Simulation summary

1. trigonal CsAgSnCl<sub>6</sub> (P312), (11-20) facet, 6.8 Å film: LDA (remark: doubtful: it includes the strain energy of another functional's geometry) surface formation energy 0.3 J/m²